Relaxed structures from a DFT study of a free-standing (210) film of 8 cation layers cut from antipolar orthorhombic (Pbca) HfO2; indexed on a 10.0 × 5.2 × 5.0 Å cell, with 6 H2O taken up on each face per 73 Å² cell

They can include metastable forms, forms that only their symmetry keeps from distorting, and reference structures, such as a clean host or a free molecule. Many lattices were held, and may come from another functional. Learned potentials proposed many of the starting structures, and made any amorphous part.

A film (24 H, 32 Hf and 76 O atoms), relaxed in r2SCAN+rVV10:
132
Lattice="5.0416 0 0 0 14.4336 0 0 0 31.9" pbc="T T F"
H 1.069 12.629 6.993
O 3.696 3.297 7.151
H 3.18 4.115 7.22
H 2.176 6.178 7.235
H 3.028 2.59 7.316
H 0.318 9.133 7.374
H 1.593 0.575 7.602
H 0.305 6.997 7.838
O 1.097 13.091 7.829
O 1.84 1.449 7.944
O 0.105 6.02 7.943
O 0.883 8.556 7.893
O 2.631 5.902 8.036
H 4.132 5.929 7.962
H 4.471 3.51 8.496
H 3.94 0.755 8.642
H 3.217 10.838 8.711
H 3.166 7.548 8.775
O 5.017 3.666 9.348
O 2.518 10.918 9.372
O 4.381 0.968 9.473
O 3.186 8.22 9.481
Hf 1.336 5.332 9.633
O 0.031 10.747 9.641
O 2.433 3.559 9.687
Hf 1.28 1.899 9.815
Hf 1.114 12.572 9.756
Hf 1.222 9.085 9.852
O 1.896 14.373 10.324
O 0.652 7.175 10.352
O 3.152 5.709 10.69
O 4.358 12.906 10.666
Hf 3.785 3.747 11.222
Hf 3.762 10.935 11.266
Hf 3.729 0.279 11.402
Hf 3.815 7.465 11.406
O 2.528 2.024 11.621
O 5.037 1.978 11.604
O 0.607 4.75 11.569
O 2.515 9.205 11.612
O 5.026 9.252 11.633
O 1.893 11.926 11.605
O 2.503 7.09 13.04
O 0.011 14.298 13.023
O 3.144 4.337 13.073
O 5.022 6.989 13.129
O 4.407 11.561 13.08
O 2.533 14.198 13.118
Hf 1.277 1.588 13.287
Hf 1.232 8.798 13.306
Hf 1.27 5.314 13.412
Hf 1.243 12.54 13.446
O 0.626 3.393 13.967
O 1.883 10.609 13.983
O 3.16 1.894 14.313
O 4.393 9.112 14.322
Hf 3.748 7.175 14.861
Hf 3.808 14.405 14.852
Hf 3.797 3.711 14.989
Hf 3.755 10.922 14.995
O 0.646 0.952 15.202
O 2.523 5.425 15.25
O 0.007 5.509 15.174
O 1.867 8.17 15.214
O 5.031 12.642 15.25
O 2.509 12.731 15.178
O 2.512 3.314 16.649
O 0.003 10.531 16.649
O 3.168 0.569 16.685
O 5.028 3.23 16.725
O 4.388 7.787 16.697
O 2.525 10.442 16.721
Hf 1.238 5.028 16.909
Hf 1.279 12.251 16.904
Hf 1.286 1.564 17.038
Hf 1.227 8.768 17.047
O 1.874 6.845 17.586
O 0.642 14.06 17.578
O 4.408 5.346 17.932
O 3.152 12.563 17.916
Hf 3.765 3.425 18.487
Hf 3.791 10.633 18.453
Hf 3.757 7.151 18.612
Hf 3.802 14.374 18.593
O 0.013 1.75 18.77
O 1.891 4.402 18.826
O 2.501 8.974 18.781
O 0.627 11.612 18.819
O 2.532 1.649 18.859
O 5.023 8.875 18.875
O 4.428 3.988 20.33
O 2.506 6.714 20.277
O 5.038 6.761 20.294
O 3.142 11.246 20.294
O 0.008 13.92 20.266
O 2.519 13.967 20.287
Hf 1.22 1.274 20.493
Hf 1.305 8.46 20.497
Hf 1.273 12.237 20.633
Hf 1.249 4.992 20.677
O 1.882 3.029 21.209
O 0.676 10.267 21.232
O 4.383 1.563 21.546
O 3.138 8.799 21.574
Hf 3.812 14.087 22.048
Hf 3.754 6.84 22.084
Hf 3.92 10.6 22.143
O 2.601 5.18 22.212
Hf 3.698 3.407 22.266
O 5.004 12.425 22.258
O 1.849 0.518 22.418
O 0.652 7.771 22.426
O 2.516 12.254 22.527
O 0.017 5.073 22.551
H 1.868 1.19 23.125
H 1.817 12.334 23.187
H 1.096 7.982 23.256
H 0.563 5.228 23.403
H 0.903 2.81 23.936
O 2.403 2.837 23.863
O 4.151 0.183 24.006
O 4.93 2.719 23.955
O 3.191 7.29 23.953
H 4.73 1.741 24.06
O 3.938 10.081 24.07
H 3.439 8.165 24.295
H 4.715 14.039 24.526
H 2.005 6.147 24.584
H 2.859 2.561 24.664
H 1.854 4.622 24.678
O 1.338 5.44 24.748
H 3.962 10.541 24.907

A film (24 H, 32 Hf and 76 O atoms), relaxed in r2SCAN+rVV10:
132
Lattice="5.0416 0 0 0 14.4336 0 0 0 32" pbc="T T F"
H 2.961 9.494 6.996
H 1.503 5.491 7.176
O 3.805 9.896 7.23
H 0.294 13.254 7.33
H 2.347 1.876 7.526
H 0.071 9.029 7.558
H 0.994 7.655 7.782
O 0.937 8.643 7.913
H 2.24 14.111 7.904
O 1.678 1.356 7.978
O 1.394 6.022 7.966
O 2.435 13.143 8.016
H 3.602 10.355 8.076
H 3.458 13.057 8.076
O 4.934 13.183 8.2
H 4.319 3.63 8.84
H 3.372 7.633 8.801
H 4.46 0.281 8.882
O 0 3.712 9.476
O 4.399 0.988 9.568
O 3.166 8.137 9.592
O 2.503 10.847 9.551
O 2.483 3.542 9.747
O 0.032 10.724 9.695
Hf 1.211 12.48 9.711
Hf 1.307 1.835 9.929
Hf 1.391 5.352 9.91
Hf 1.292 9.192 10.014
O 0.612 7.183 10.387
O 1.895 14.367 10.426
O 3.196 5.692 10.785
O 4.427 12.905 10.8
Hf 3.755 10.985 11.271
Hf 3.797 3.701 11.381
Hf 3.747 0.232 11.487
Hf 3.85 7.49 11.528
O 0.007 1.99 11.707
O 2.534 2.024 11.721
O 0.613 4.733 11.724
O 2.539 9.179 11.734
O 0.008 9.266 11.729
O 1.892 11.978 11.702
O 2.515 7.076 13.144
O 0.008 14.312 13.14
O 3.147 4.337 13.19
O 5.038 6.981 13.232
O 4.391 11.555 13.181
O 2.531 14.213 13.227
Hf 1.284 1.581 13.403
Hf 1.242 8.804 13.424
Hf 1.227 12.538 13.514
Hf 1.281 5.32 13.58
O 0.629 3.394 14.088
O 1.871 10.608 14.089
O 3.157 1.903 14.427
O 4.391 9.1 14.419
Hf 3.755 7.181 14.976
Hf 3.802 14.396 14.955
Hf 3.806 3.699 15.12
Hf 3.756 10.933 15.071
O 0.643 0.96 15.314
O 0.011 5.515 15.3
O 1.866 8.156 15.322
O 2.499 12.729 15.272
O 2.531 5.419 15.373
O 5.021 12.65 15.359
O 0.001 10.527 16.742
O 3.168 0.568 16.793
O 5.031 3.23 16.843
O 2.514 3.312 16.771
O 4.388 7.787 16.808
O 2.523 10.439 16.822
Hf 1.242 5.027 17.042
Hf 1.277 12.247 16.994
Hf 1.289 1.556 17.149
Hf 1.229 8.775 17.158
O 1.875 6.846 17.7
O 0.644 14.057 17.687
O 4.409 5.344 18.049
O 3.15 12.562 18.018
Hf 3.791 10.635 18.548
Hf 3.767 3.418 18.607
Hf 3.76 7.152 18.725
Hf 3.805 14.368 18.698
O 0.016 1.747 18.882
O 1.893 4.4 18.946
O 2.505 8.974 18.889
O 0.627 11.608 18.917
O 2.536 1.645 18.971
O 5.027 8.874 18.981
O 4.431 3.987 20.446
O 2.509 6.711 20.39
O 5.041 6.761 20.407
O 3.143 11.243 20.395
O 0.01 13.918 20.373
O 2.521 13.964 20.394
Hf 1.223 1.27 20.604
Hf 1.308 8.459 20.605
Hf 1.274 12.233 20.731
Hf 1.251 4.991 20.797
O 1.885 3.027 21.322
O 0.678 10.264 21.337
O 4.386 1.561 21.658
O 3.14 8.796 21.682
Hf 3.756 6.839 22.198
Hf 3.921 10.599 22.245
Hf 3.814 14.083 22.154
O 2.605 5.177 22.328
Hf 3.7 3.402 22.381
O 5.007 12.421 22.36
O 1.851 0.514 22.527
O 0.656 7.769 22.536
O 2.517 12.251 22.627
O 0.02 5.069 22.666
H 1.87 1.186 23.234
H 1.815 12.331 23.285
H 1.092 7.992 23.367
H 0.565 5.226 23.519
O 2.404 2.832 23.976
O 4.156 0.175 24.112
O 4.931 2.712 24.073
H 0.903 2.804 24.052
O 3.198 7.289 24.069
H 4.731 1.734 24.173
O 3.937 10.08 24.172
H 3.443 8.166 24.408
H 4.72 14.031 24.63
H 2.007 6.146 24.698
H 2.86 2.555 24.776
H 1.857 4.62 24.79
O 1.341 5.438 24.862
H 3.968 10.551 25.004

A film (24 H, 32 Hf and 76 O atoms), relaxed in r2SCAN+rVV10:
132
Lattice="5.0416 0 0 0 14.4336 0 0 0 32.5" pbc="T T F"
H 1.09 12.626 6.992
O 3.706 3.301 7.147
H 3.189 4.118 7.218
H 2.183 6.181 7.234
H 3.04 2.593 7.311
H 0.33 9.134 7.374
H 1.61 0.572 7.604
H 0.312 6.998 7.839
O 1.113 13.088 7.829
O 1.858 1.446 7.946
O 0.111 6.02 7.944
O 0.892 8.555 7.895
O 2.639 5.902 8.034
H 4.139 5.929 7.962
H 4.481 3.511 8.493
H 3.942 0.764 8.642
H 3.227 10.836 8.713
H 3.176 7.549 8.775
O 5.027 3.666 9.345
O 2.527 10.917 9.373
O 4.392 0.966 9.47
O 3.195 8.22 9.482
Hf 1.345 5.332 9.631
O 0.04 10.746 9.642
O 2.442 3.559 9.684
Hf 1.289 1.899 9.813
Hf 1.123 12.571 9.756
Hf 1.231 9.084 9.853
O 1.904 14.373 10.325
O 0.661 7.175 10.353
O 3.162 5.709 10.688
O 4.367 12.905 10.665
Hf 3.794 3.747 11.22
Hf 3.771 10.935 11.267
Hf 3.738 0.278 11.399
Hf 3.823 7.464 11.407
O 0.005 1.977 11.603
O 2.537 2.024 11.619
O 0.616 4.749 11.567
O 2.524 9.205 11.614
O 5.035 9.251 11.634
O 1.901 11.925 11.605
O 2.511 7.09 13.04
O 0.02 14.296 13.021
O 3.153 4.336 13.07
O 5.03 6.988 13.129
O 4.415 11.561 13.082
O 2.541 14.197 13.116
Hf 1.286 1.587 13.285
Hf 1.24 8.797 13.308
Hf 1.279 5.314 13.41
Hf 1.252 12.538 13.447
O 0.636 3.393 13.966
O 1.89 10.608 13.985
O 3.168 1.893 14.31
O 4.4 9.111 14.321
Hf 3.816 14.402 14.848
Hf 3.756 7.176 14.864
Hf 3.805 3.709 14.986
Hf 3.763 10.92 14.998
O 0.654 0.952 15.199
O 2.532 5.425 15.246
O 0.015 5.508 15.173
O 1.874 8.168 15.215
O 2.517 12.73 15.178
O 5.039 12.64 15.252
O 2.521 3.316 16.649
O 0.011 10.526 16.649
O 3.176 0.572 16.679
O 5.036 3.232 16.721
O 4.398 7.783 16.701
O 2.532 10.439 16.724
Hf 1.244 5.031 16.902
Hf 1.284 12.246 16.908
Hf 1.295 1.567 17.033
Hf 1.235 8.763 17.052
O 1.886 6.84 17.587
O 0.651 14.064 17.572
O 4.421 5.346 17.939
O 3.159 12.561 17.913
Hf 3.774 3.428 18.485
Hf 3.799 10.628 18.456
Hf 3.766 7.151 18.625
Hf 3.812 14.372 18.581
O 0.02 1.758 18.767
O 1.895 4.398 18.821
O 2.51 8.967 18.784
O 0.628 11.613 18.82
O 2.541 1.647 18.855
O 5.033 8.87 18.879
O 0.021 13.935 20.25
O 4.419 4 20.339
O 2.515 6.708 20.281
O 0.002 6.761 20.312
O 3.135 11.233 20.29
O 2.532 13.966 20.28
Hf 1.226 1.27 20.482
Hf 1.316 8.458 20.508
Hf 1.28 12.231 20.645
Hf 1.257 5.001 20.653
O 1.881 3.036 21.195
O 0.678 10.255 21.24
O 4.396 1.567 21.563
O 3.156 8.797 21.577
Hf 3.812 14.078 22.016
Hf 3.758 6.863 22.13
Hf 3.917 10.622 22.145
O 2.593 5.188 22.239
O 4.995 12.423 22.206
Hf 3.665 3.391 22.267
O 1.842 0.518 22.408
O 0.696 7.734 22.439
O 2.519 12.271 22.51
O 0.027 5.045 22.568
H 1.875 1.205 23.105
H 0.72 5.113 23.239
H 1.139 7.942 23.272
H 1.986 12.452 23.318
O 2.333 2.78 23.812
H 0.861 2.812 23.942
O 4.178 0.081 24.023
O 4.876 2.737 24
O 3.283 7.347 23.979
H 4.675 1.772 24.119
O 3.914 10.152 24.087
H 3.509 8.237 24.294
H 0.606 13.706 24.527
H 3.429 14.311 24.599
H 2.746 2.769 24.68
O 1.44 13.256 24.825
H 3.793 10.666 24.883
H 1.155 12.642 25.508

A film (24 H, 32 Hf and 76 O atoms), relaxed in r2SCAN+rVV10:
132
Lattice="5.0416 0 0 0 14.4336 0 0 0 31.6" pbc="T T F"
H 1.322 1.727 6.979
H 1.195 8.945 6.979
H 2.229 5.945 7.086
H 0.294 13.161 7.086
H 0.316 6.933 7.646
H 2.207 14.15 7.645
O 1.68 1.288 7.753
H 4.158 5.843 7.812
O 0.133 5.956 7.767
O 0.84 8.505 7.754
H 3.408 13.06 7.812
O 2.391 13.172 7.766
O 2.672 5.847 7.933
O 4.893 13.063 7.933
H 4.4 0.26 8.627
H 3.166 7.477 8.627
H 3.333 3.493 8.65
H 4.233 10.71 8.65
O 4.371 0.938 9.33
O 2.642 3.471 9.332
O 0.133 3.643 9.334
O 3.195 8.155 9.33
O 4.924 10.687 9.332
O 2.391 10.86 9.334
Hf 1.331 5.326 9.498
Hf 1.194 12.543 9.498
Hf 1.235 1.869 9.664
Hf 1.289 9.086 9.664
O 0.662 7.144 10.188
O 1.862 14.361 10.188
O 3.192 5.654 10.544
O 4.374 12.871 10.544
Hf 3.901 3.746 11.109
Hf 3.665 10.963 11.109
Hf 3.724 0.238 11.245
Hf 3.842 7.455 11.245
O 2.518 2.082 11.411
O 0.007 9.299 11.411
O 5.036 1.946 11.477
O 0.701 4.743 11.472
O 2.53 9.163 11.477
O 1.824 11.96 11.472
O 3.211 4.353 12.941
O 2.529 7.08 12.889
O 4.356 11.569 12.94
O 5.038 14.296 12.889
O 0.007 6.995 12.968
O 2.518 14.212 12.968
Hf 1.289 1.586 13.141
Hf 1.236 8.803 13.141
Hf 1.316 5.334 13.303
Hf 1.21 12.55 13.303
O 0.665 3.394 13.833
O 1.861 10.611 13.833
O 3.178 1.897 14.147
O 4.389 9.114 14.148
Hf 3.765 7.185 14.706
Hf 3.803 14.402 14.706
Hf 3.817 3.707 14.84
Hf 3.751 10.924 14.84
O 0.024 5.519 15.026
O 2.503 12.735 15.025
O 0.658 0.945 15.053
O 2.548 5.431 15.12
O 1.868 8.163 15.053
O 5.02 12.647 15.12
O 3.179 0.576 16.547
O 2.499 3.308 16.48
O 4.389 7.793 16.547
O 0.027 10.525 16.48
O 5.024 3.22 16.574
O 2.544 10.437 16.574
Hf 1.231 5.032 16.759
Hf 1.296 12.249 16.759
Hf 1.282 1.554 16.894
Hf 1.245 8.771 16.894
O 1.869 6.842 17.452
O 0.658 14.059 17.452
O 4.383 5.345 17.766
O 3.186 12.562 17.766
Hf 3.731 3.405 18.297
Hf 3.837 10.622 18.297
Hf 3.758 7.153 18.459
Hf 3.811 14.37 18.459
O 5.04 1.743 18.632
O 2.529 8.96 18.632
O 2.518 1.66 18.71
O 1.836 4.386 18.659
O 0.009 8.876 18.71
O 0.691 11.603 18.659
O 4.346 3.995 20.128
O 0.011 6.793 20.123
O 3.224 11.212 20.128
O 2.516 14.01 20.123
O 2.529 6.657 20.188
O 5.04 13.874 20.188
Hf 1.204 1.284 20.355
Hf 1.323 8.501 20.355
Hf 1.146 4.992 20.491
Hf 1.382 12.209 20.49
O 1.855 3.084 21.056
O 0.673 10.301 21.055
O 4.385 1.594 21.412
O 3.185 8.811 21.412
Hf 3.812 6.869 21.936
Hf 3.757 14.086 21.935
Hf 3.716 3.412 22.102
Hf 3.854 10.629 22.101
O 1.852 0.584 22.27
O 4.914 5.095 22.266
O 2.405 5.268 22.268
O 0.676 7.8 22.27
O 2.656 12.312 22.266
O 0.123 12.485 22.267
H 1.714 5.246 22.95
H 0.813 12.462 22.95
H 1.881 1.261 22.974
H 0.648 8.478 22.973
O 2.376 2.893 23.667
O 0.155 10.11 23.666
O 4.207 0.233 23.846
O 4.915 2.783 23.833
H 0.89 2.896 23.788
O 3.368 7.451 23.847
O 2.658 10 23.834
H 1.64 10.113 23.788
H 4.732 1.805 23.954
H 2.841 9.023 23.956
H 2.819 2.796 24.514
H 4.754 10.012 24.513
H 3.722 7.01 24.621
H 3.843 14.233 24.62

A film (24 H, 32 Hf and 76 O atoms), relaxed in r2SCAN+rVV10:
132
Lattice="5.0416 0 0 0 14.4336 0 0 0 31.7" pbc="T T F"
H 1.318 1.721 6.983
H 1.194 8.949 6.993
H 2.231 5.949 7.096
H 0.292 13.154 7.095
H 0.317 6.936 7.654
H 2.205 14.145 7.65
O 1.68 1.287 7.757
H 4.159 5.846 7.821
O 0.135 5.958 7.775
O 0.839 8.506 7.766
H 3.405 13.055 7.819
O 2.387 13.168 7.772
O 2.673 5.849 7.943
O 4.891 13.059 7.942
H 4.4 0.257 8.63
H 3.166 7.479 8.639
H 3.33 3.496 8.653
H 4.229 10.707 8.664
O 4.371 0.936 9.333
O 2.642 3.471 9.336
O 0.134 3.644 9.339
O 3.193 8.156 9.343
O 4.922 10.686 9.344
O 2.39 10.859 9.344
Hf 1.33 5.328 9.507
Hf 1.191 12.54 9.507
Hf 1.234 1.869 9.667
Hf 1.288 9.086 9.678
O 0.66 7.145 10.198
O 1.861 14.36 10.192
O 3.19 5.656 10.554
O 4.371 12.869 10.554
Hf 3.902 3.747 11.114
Hf 3.664 10.962 11.123
Hf 3.722 0.237 11.248
Hf 3.842 7.455 11.258
O 2.517 2.081 11.414
O 0.005 9.299 11.426
O 5.035 1.944 11.479
O 0.698 4.747 11.479
O 2.528 9.163 11.491
O 1.817 11.956 11.482
O 3.211 4.353 12.945
O 2.53 7.081 12.904
O 5.035 14.294 12.893
O 0.008 6.999 12.981
O 4.346 11.568 12.957
O 2.514 14.208 12.972
Hf 1.288 1.585 13.142
Hf 1.236 8.802 13.158
Hf 1.317 5.336 13.313
Hf 1.203 12.547 13.313
O 0.664 3.393 13.831
O 1.856 10.612 13.851
O 3.177 1.896 14.149
O 4.392 9.118 14.168
Hf 3.768 7.185 14.724
Hf 3.797 14.399 14.704
Hf 3.823 3.71 14.839
Hf 3.739 10.92 14.863
O 0.032 5.518 15.034
O 2.489 12.738 15.043
O 0.654 0.944 15.053
O 2.554 5.43 15.129
O 1.874 8.173 15.07
O 5.008 12.641 15.13
O 3.179 0.575 16.545
O 2.508 3.302 16.48
O 5.04 10.531 16.523
O 5.038 3.221 16.568
O 4.397 7.795 16.559
O 2.524 10.448 16.603
Hf 1.249 5.038 16.787
Hf 1.274 12.24 16.769
Hf 1.287 1.55 16.888
Hf 1.236 8.774 16.915
O 0.647 14.058 17.441
O 1.882 6.852 17.457
O 4.403 5.349 17.761
O 3.146 12.562 17.801
Hf 3.751 3.41 18.269
Hf 3.8 10.634 18.357
Hf 3.775 7.157 18.477
Hf 3.811 14.365 18.451
O 0.013 1.745 18.627
O 2.524 8.968 18.648
O 2.535 1.642 18.715
O 1.898 4.399 18.68
O 0.005 8.879 18.739
O 0.632 11.629 18.695
O 4.462 3.956 20.08
O 0.033 6.76 20.132
O 0.02 13.945 20.135
O 2.547 6.69 20.169
O 3.164 11.243 20.208
O 2.543 13.993 20.18
Hf 1.223 1.275 20.34
Hf 1.335 8.48 20.382
Hf 1.279 12.214 20.519
Hf 1.245 5.038 20.565
O 1.906 3.047 21.07
O 0.678 10.273 21.078
O 3.226 8.785 21.412
O 4.473 1.587 21.52
Hf 3.738 3.499 21.918
Hf 3.819 14.095 21.916
Hf 3.814 6.805 21.957
Hf 3.907 10.589 22.134
O 4.988 12.444 22.12
O 2.56 5.186 22.166
O 1.836 0.52 22.272
O 5.029 5.035 22.284
O 0.704 7.751 22.283
O 2.526 12.285 22.446
H 0.689 8.41 23.003
H 1.497 0.892 23.091
H 1.782 12.333 23.063
H 1.083 4.457 23.714
O 0.192 10.039 23.688
H 1.674 10.035 23.805
O 4.133 0.271 23.886
O 3.403 7.41 23.872
H 2.89 8.958 23.949
O 2.695 9.945 23.85
O 3.592 2.757 23.983
H 3.745 1.742 24.077
H 2.71 3.056 24.347
H 2.833 6.823 24.377
O 1.283 3.888 24.491
H 4.798 9.875 24.53
H 4.138 14.096 24.627
H 0.425 3.505 24.717

A film (24 H, 32 Hf and 76 O atoms), relaxed in r2SCAN+rVV10:
132
Lattice="5.0416 0 0 0 14.4336 0 0 0 32.5" pbc="T T F"
H 1.317 1.719 7.015
H 1.202 8.934 7.025
H 2.228 5.941 7.13
H 0.289 13.147 7.124
H 0.314 6.928 7.687
H 2.202 14.141 7.681
O 1.677 1.282 7.789
O 0.132 5.95 7.807
O 0.836 8.499 7.797
H 3.402 13.05 7.848
O 2.385 13.164 7.802
H 4.156 5.838 7.854
O 2.67 5.843 7.977
O 4.888 13.052 7.971
H 4.398 0.253 8.66
H 3.33 3.492 8.689
H 3.163 7.471 8.672
H 4.228 10.7 8.691
O 4.368 0.931 9.363
O 2.639 3.467 9.37
O 0.131 3.639 9.373
O 3.191 8.149 9.375
O 4.919 10.679 9.373
O 2.387 10.853 9.372
Hf 1.327 5.322 9.541
Hf 1.188 12.535 9.535
Hf 1.231 1.865 9.699
Hf 1.285 9.079 9.709
O 0.657 7.139 10.231
O 1.859 14.354 10.222
O 3.188 5.65 10.587
O 4.368 12.863 10.582
Hf 3.66 10.955 11.15
Hf 3.899 3.743 11.151
Hf 3.719 0.232 11.277
Hf 3.839 7.449 11.291
O 2.515 2.076 11.446
O 5.032 1.939 11.511
O 0.696 4.742 11.515
O 2.525 9.157 11.522
O 0.002 9.293 11.456
O 1.815 11.95 11.511
O 2.528 7.075 12.938
O 5.033 14.289 12.922
O 3.208 4.348 12.983
O 0.005 6.992 13.015
O 4.343 11.562 12.984
O 2.511 14.203 13.001
Hf 1.286 1.583 13.174
Hf 1.232 8.794 13.189
Hf 1.2 12.541 13.34
Hf 1.314 5.329 13.351
O 0.66 3.388 13.867
O 1.852 10.606 13.88
O 3.172 1.893 14.182
O 4.388 9.11 14.199
Hf 3.795 14.394 14.728
Hf 3.765 7.177 14.759
Hf 3.82 3.706 14.882
Hf 3.735 10.914 14.888
O 0.646 0.946 15.083
O 0.03 5.515 15.074
O 1.868 8.166 15.102
O 2.485 12.732 15.07
O 2.551 5.425 15.168
O 5.004 12.634 15.156
O 2.508 3.3 16.521
O 5.035 10.524 16.549
O 3.171 0.57 16.566
O 5.034 3.225 16.611
O 4.391 7.791 16.597
O 2.519 10.439 16.629
Hf 1.25 5.03 16.832
Hf 1.269 12.235 16.794
Hf 1.284 1.557 16.917
Hf 1.231 8.765 16.947
O 1.881 6.85 17.496
O 0.641 14.054 17.456
O 4.406 5.349 17.812
O 3.143 12.555 17.825
Hf 3.754 3.418 18.337
Hf 3.796 10.627 18.372
Hf 3.77 7.152 18.519
Hf 3.807 14.368 18.453
O 2.534 1.643 18.743
O 0.013 1.737 18.651
O 1.898 4.397 18.726
O 2.516 8.966 18.685
O 0.625 11.616 18.72
O 5.041 8.877 18.773
O 4.477 3.92 20.144
O 0.02 13.94 20.136
O 2.54 6.683 20.213
O 0.031 6.766 20.18
O 3.153 11.239 20.23
O 2.524 13.986 20.187
Hf 1.219 1.298 20.374
Hf 1.33 8.475 20.413
Hf 1.266 12.205 20.547
Hf 1.238 5.014 20.634
O 1.92 3.038 21.125
O 0.662 10.266 21.125
O 3.214 8.789 21.442
O 4.48 1.564 21.542
Hf 3.812 14.079 21.846
Hf 3.809 6.782 21.981
Hf 3.742 3.497 22.05
Hf 3.877 10.6 22.131
O 4.977 12.448 22.116
O 2.551 5.185 22.227
O 1.892 0.557 22.321
O 5.011 5.062 22.314
O 0.687 7.774 22.332
O 2.521 12.304 22.431
H 1.803 1.167 23.06
H 0.741 8.382 23.078
H 1.94 12.476 23.201
H 1.642 10.039 23.838
O 0.118 10.257 23.839
O 3.665 2.621 23.94
O 3.374 7.438 23.902
H 2.838 8.918 23.931
O 2.645 9.919 23.857
O 4.103 0.08 23.977
H 4.053 1.082 24.136
H 2.749 6.852 24.338
H 4.87 14.072 24.394
H 0.548 11.798 24.456
H 4.676 9.856 24.568
H 3.483 3.143 24.724
O 0.952 12.666 24.733
H 1.517 12.47 25.485

A film (24 H, 32 Hf and 76 O atoms), relaxed in r2SCAN+rVV10:
132
Lattice="5.0416 0 0 0 14.4336 0 0 0 31.4" pbc="T T F"
H 2.276 6.087 6.992
H 0.245 13.303 6.992
H 2.16 1.907 7.113
H 0.358 9.123 7.115
O 1.631 1.312 7.649
H 0.362 6.966 7.561
H 2.158 14.183 7.56
H 4.183 5.907 7.72
O 0.164 5.984 7.667
O 0.888 8.529 7.65
H 3.38 13.124 7.72
O 2.357 13.201 7.667
O 2.704 5.94 7.84
O 4.858 13.157 7.839
H 4.316 3.595 8.446
H 3.247 10.813 8.447
H 4.384 0.321 8.529
H 3.178 7.538 8.529
O 5.027 3.671 9.097
O 2.536 10.888 9.097
O 4.361 0.995 9.238
O 3.201 8.212 9.238
O 2.461 3.524 9.395
Hf 1.379 5.34 9.382
O 0.061 10.741 9.395
Hf 1.142 12.557 9.382
Hf 1.283 1.86 9.603
Hf 1.238 9.077 9.603
O 0.665 7.158 10.102
O 1.856 14.375 10.101
O 3.173 5.693 10.45
O 4.39 12.91 10.45
Hf 3.787 3.744 11.003
Hf 3.776 10.961 11.003
Hf 3.741 0.258 11.158
Hf 3.821 7.475 11.158
O 0.636 4.723 11.313
O 1.885 11.94 11.313
O 2.531 2.029 11.378
O 5.04 1.993 11.364
O 2.523 9.21 11.364
O 5.031 9.246 11.378
O 3.155 4.339 12.832
O 2.507 7.088 12.784
O 4.408 11.556 12.832
O 0.015 14.305 12.784
O 5.027 6.981 12.874
O 2.536 14.198 12.874
Hf 1.284 1.585 13.05
Hf 1.238 8.802 13.051
Hf 1.273 5.314 13.165
Hf 1.249 12.531 13.165
O 0.634 3.394 13.724
O 1.887 10.611 13.724
O 3.164 1.894 14.069
O 4.399 9.111 14.068
Hf 3.752 7.178 14.607
Hf 3.811 14.395 14.607
Hf 3.803 3.706 14.749
Hf 3.76 10.923 14.749
O 0.009 5.509 14.923
O 2.512 12.726 14.923
O 0.649 0.955 14.96
O 2.526 5.423 14.996
O 1.873 8.171 14.96
O 5.037 12.64 14.996
O 3.17 0.566 16.44
O 2.517 3.314 16.404
O 4.394 7.783 16.44
O 0.005 10.531 16.404
O 5.033 3.228 16.477
O 2.53 10.445 16.476
Hf 1.24 5.031 16.65
Hf 1.282 12.248 16.65
Hf 1.291 1.559 16.793
Hf 1.231 8.776 16.793
O 1.878 6.843 17.331
O 0.644 14.06 17.331
O 4.408 5.343 17.676
O 3.155 12.56 17.676
Hf 3.769 3.423 18.235
Hf 3.794 10.64 18.235
Hf 3.759 7.152 18.349
Hf 3.804 14.369 18.349
O 0.015 1.756 18.526
O 2.507 8.973 18.526
O 2.536 1.649 18.616
O 1.887 4.398 18.568
O 5.028 8.866 18.616
O 0.635 11.614 18.568
O 0.003 6.745 20.036
O 2.511 6.708 20.021
O 0.011 13.925 20.021
O 2.519 13.961 20.036
O 4.406 4.015 20.087
O 3.158 11.231 20.087
Hf 1.221 1.262 20.243
Hf 1.301 8.479 20.243
Hf 1.255 4.993 20.397
Hf 1.267 12.21 20.397
O 1.87 3.044 20.95
O 0.652 10.261 20.95
O 4.377 1.579 21.298
O 3.186 8.795 21.298
Hf 3.759 6.877 21.797
Hf 3.805 14.094 21.797
Hf 3.663 3.397 22.017
O 2.582 5.214 22.005
Hf 3.9 10.614 22.017
O 4.982 12.43 22.005
O 1.842 0.526 22.162
O 0.681 7.743 22.162
O 0.015 5.067 22.303
O 2.506 12.284 22.303
H 1.865 1.2 22.871
H 0.658 8.417 22.871
H 0.727 5.142 22.954
H 1.795 12.359 22.953
O 2.339 2.799 23.561
O 0.183 10.016 23.561
O 4.155 0.208 23.749
H 0.86 2.83 23.679
O 4.879 2.753 23.732
O 3.411 7.425 23.75
H 1.662 10.047 23.679
O 2.685 9.97 23.732
H 4.68 1.771 23.839
H 2.883 8.988 23.839
H 2.881 6.831 24.286
H 4.687 14.049 24.284
H 2.768 2.653 24.408
H 4.796 9.869 24.408
